double perovskite Ba$_{2}$ScSbO$_{6}$ was studied in PBE, where its V/N equals 14 Å³ per atom.
LaAgO3 (space group Pm-3m) was studied in PBEsol, where its E$_{form}$ equals -1.6 eV/atom.